Computed values

SiH4(ads) → SiH3(ads) + H(ads) on NiSi(010) (Ni/Si termination, b < a < c); optB88-vdW//rev-vdW-DF2 (remark: the same calculation in rev-vdW-DF2 missed its lab check); ETS − EIS, with the adsorbed reactant as initial state: 0.14 eV; apparent activation energy relative to the gas-phase reactant: -0.55 eV
Ge (space group Fd-3m), Sn on Ge's site at the extrinsic stacking fault on (111), charge 0; r²SCAN (VASP); relaxation volume Ω_rel in the bulk-like region distant from the fault: 10.7 Å3
gas-phase ion-pair formation e⁻ + RhCp(CO)(py) → RhCp(py)⁻ (rearranged) + CO⁺ + e⁻, py: pyridine; ωB97M-V//ωB97X-D3(BJ) (remark: not checked against measurements); thermodynamic threshold energy at 0 K: 14.94 eV
c-Si, point defect Mg_i, μ_tot(q = +1) = 1 μB, μ_tot(q = 0) = 0 μB; HSE06 (remark: depends on the cell's size); (+/0) donor level above the valence band: 1.10 eV; (+/0) donor level below the conduction band: 0.04 eV; vs experiment: Si (Fd-3m): defect level below the conduction band = 0.1075 eV (for Mg, donor, interstitial Mg(0)), defect level below the conduction band = 0.2565 eV (for Mg, donor, interstitial Mg(+))
monoclinic HfO2(001) on amorphous SiO2, O atom (bonded to 1 Si at 1.68 Å and 2 Hf at 2.20 to 2.23 Å; 4.1 Å from the defect's centre; at the interface) at an O vacancy with added 2 H (charge +4; 0.9 Å into the amorphous SiO2 from the interface) in a stack; HSE06 ΔSCF (remark: atoms' shifts narrowly missed their lab check; one small model of the interface; includes a wider rearrangement of the stack; atoms move off their sites; the passivant doesn't stay bonded at the defect; the defect has rebonded away from its first site); ΔBE (O 1s, same atom, with defect minus without): 3.25 eV
Zr(NMe2)4 adsorbed on hydroxylated monoclinic ZrO2(-111), with 4.5 bridging OH per nm², adsorbed as the whole molecule, 0.75 per square nanometre; ωB97M-V//r²SCAN+rVV10 (remark: not checked against measurements; a bond of the surface opens); Ead (negative values indicate attraction to the surface): -3.32 eV
amorphous InGaZnO4 surface with OH at an areal density of 6.9 nm⁻², surface Ga atom (bonded to H and 3 O; 1.0 Å below the adsorbate-free surface's top heavy atom) beside reacted SiH(NMe2)3 (split into C6H18N3Si (on O) and H (on Ga)), coverage = 0.86/nm2; HSE06 ΔSCF on r²SCAN+rVV10 geometries (remark: its lab check passed, but had no case like this; one small patch, and a learned potential made the glass; the surface is metastable, as it has a lower form; its calibration, in a metal, may not carry over; other products may be lower); Ga 2p3/2 core-level binding energy (CLBE, from the surface's pre-adsorption vacuum level, aligned to one measured peak): 1122.05 eV
(101)-oriented alpha-cristobalite SiO2 with 4.9 Q3 Si-OH surface sites per nm², band of the Si-O stretch of OH bonded to Hf and Si (mixed with the motion of the slab's own bonds; one mode per cell) at the reacting site before the step O-HfCl3* + H2S → O-HfCl2(SH)* + HCl (earlier: HfCl4 binds at O-H and loses Cl as HCl), 1.6 nm² per periodic cell; PBEsol (remark: not checked against measurements; less sure, as it couples to atoms that were held); IR intensity per cell from the dynamic dipole normal to the surface: 47 km/mol
CN adsorbate layer on the N termination of ε-TaN(10-11), slab cell with a surface area of 1.12 nm²; RPBE//rev-vdW-DF2 (remark: not checked against measurements; at best metastable in rev-vdW-DF2; a forced packing, past saturation; lies above a mixture of thinner and denser layers in rev-vdW-DF2); adsorbate formation energy, averaged over all adsorbates at 11.6/nm², with respect to CH4(g), NH3(g) and H2(g): 3.28 eV
*Mo(NH3)(OH) → *Mo(NH3) + *OH on β-Mo2N(001) (Mo/N-terminated); rev-vdW-DF2; Mo-O bond length in the transition state (breaking bond): 3.04 angstrom; transition-state imaginary-mode wavenumber with immobile slab atoms, sign dropped: 100 1/cm; transition-state net Bader charge of the adsorbate: -0.32 e; ΔZPE‡ (forward): -0.04 eV
an isolated pair of neutral Fe and W atoms, lowest electronic state found, spin-unrestricted; scalar-relativistic r²SCAN; N↑ − N↓ at 0.3 Å separation: 4; N↑ − N↓ at 0.35 Å separation: 4; N↑ − N↓ at 0.4 Å separation: 4; N↑ − N↓ at 0.45 Å separation: 4; N↑ − N↓ at 0.5 Å separation: 4; N↑ − N↓ at 0.6 Å separation: 4
Mo3S4 (space group R-3, No. 148), structure optimized with r2SCAN; LAK + Boltzmann transport with a constant relaxation time (remark: the same calculation in r2SCAN missed its lab check on Hall coefficients for a constant mean free path; the mean Hall coefficient's sign depends on the scattering that is assumed); ordinary Hall coefficient R0 at 295 K in a weak field parallel to a (negative for electron-like carriers): -2.41 ×10⁻¹⁰ m³/C; low-field ordinary Hall coefficient RH at 295 K for B ∥ c: 16.0 ×10⁻¹⁰ m³/C; ordinary Hall coefficient R0 in the weak-field limit at 295 K, averaged over directions (negative for electron-like carriers): 3.72 ×10⁻¹⁰ m³/C
self-supporting (001)-cut sheet of tetragonal anatase (I41/amd) TiO2 made up of 6 layers of cations, in-plane cell optimized, areas taken as A0 (as cut), no surface passivation; r²SCAN+rVV10 (remark: not checked against measurements; these methods wrongly put other TiO2 phases below rutile); formation energy from the bulk rutile polymorph (P42/mnm): 321.2 meV per cation; E_bulk(parent crystal) − E_bulk(rutile, P42/mnm): -4.3 meV per cation
decomposition of adsorbed CCCC to adsorbed CCC and adsorbed atomic carbon on Si-terminated TaSi2(10-12); r²SCAN+rVV10//rev-vdW-DF2 (remark: the same calculation in rev-vdW-DF2 missed its lab check; the surface itself rearranges); ETS − EIS, with the adsorbed reactant as initial state: 1.78 eV
gas-phase ion-pair formation e⁻ + CH2FCH=CH2 → CH2FCHCH⁺ (rearranged) + H⁻ + e⁻, parent molecule: 3-fluoropropene; B2GP-PLYP-D3(BJ)//ωB97X-D3(BJ) (remark: not checked against measurements); thermodynamic threshold energy at 0 K: 12.13 eV
β-Si3N4, point defect Mn_Si, charge +1, spin 1, about Cs symmetry, nucleus: N with 1 Mn at 1.74 Å and 2 Si at 1.78 Å, 1.74 Å from the atom with the most spin; r²SCAN on HSE06 geometries (remark: in a test radical the isotropic part was over 25% off the all-electron value); isotropic hyperfine parameter A_iso of ¹⁴N: -4.69 MHz; axial part b of the ¹⁴N hyperfine interaction (A∥ = a_iso + 2b): 1.18 MHz
the gas-phase dissociative ionization e⁻ + PH2Ph → PH2⁺ + Ph + 2 e⁻; PBE0-D3(BJ)//ωB97X-D3(BJ) (remark: not checked against measurements); thermodynamic threshold energy at 0 K: 13.40 eV
amorphous indium gallium oxide with an atomic In:Ga ratio of 1:1, In atom (neighbours O at 2.07, 2.10, 2.10, 2.16 and 2.26 Å; nearest metal In at 3.17 Å; 5.02 Å from the defect) at an O vacancy (charge +1; the missing O was bonded to 1 In and 2 Ga; nearest metals In at 1.5 Å, Ga at 1.8 Å, Ga at 3.5 Å, Ga at 3.5 Å and In at 3.5 Å); r2SCAN (remark: a learned potential made the glass; this form is never the stable one in HSE06); atomic s spin population ρs in the PAW sphere: 0.002 electrons; l = 1 projected spin population in the atom's PAW augmentation sphere: 0.002 electrons; d-orbital spin population in the atom's PAW sphere: 0.001 electrons
the reaction CHC(O)CHO* → CHC(O)CO* + H* on Cu(111); harmonic transition-state theory on RPBE//rev-vdW-DF2; decadic logarithm of the forward rate coefficient in s⁻¹ at 200 °C: 3.3; decadic logarithm of the forward rate coefficient in s⁻¹ at 300 °C: 5.0; decadic logarithm of the forward rate coefficient in s⁻¹ at 400 °C: 6.3; log10 kb (s⁻¹ per site, unit coverages) at 300 °C: 9.1
Li + V system (two neutral atoms in free space), spin-polarized (unrestricted), lowest state found; scalar-relativistic CCSD(T) (remark: unlike r2SCAN's); N↑ − N↓ at 1.4 Å separation: 4; N↑ − N↓ at 1.5 Å separation: 4
GaN (wurtzite), Y content 16.7% of cation sites, (0001) film, 0% epitaxial strain, one Ga40Y8N48 SQS supercell; PBEsol (remark: not checked against measurements); ε⊥(0) relative to c at fixed strain: 11.22; c-axis static dielectric constant, strain-clamped: 13.28
gas-phase DI process e⁻ + W(C6H6)(CO)2 → 2e⁻ + W(C6H6)(CO)⁺ + CO; ωB97M-V//ωB97X-D3(BJ) (remark: not checked against measurements; far from the other functionals); thermodynamic threshold energy at 0 K: 8.59 eV
hydrolytic Si–F scission in SiH3-F by H3O⁺ under acidic aqueous conditions, microsolvated by 3 extra waters, 1 mol/L etchant, associative route; ωB97M-V/C-PCM//B3LYP-D4 (remark: this method missed its lab check; probably too high, as the hydronium must stay beside the bond); ΔGRC relative to isolated reactants (T = 25 °C): 33.6 kJ mol⁻¹; G_rel of the intermediate (adduct, 25 °C, separated reactants as reference): 56.1 kJ mol⁻¹; Gibbs energy of the Si–F cleavage/H-transfer transition state TS2 at 25 °C relative to the reactants at infinite separation: 73.6 kJ mol⁻¹; Gibbs free energy of the product complex relative to the separated reactants at 25 °C: 68.2 kJ mol⁻¹
gaseous Ru(C5Me5)2; ωB97M-V//PBE0-D3(BJ); ground-state spin multiplicity: 1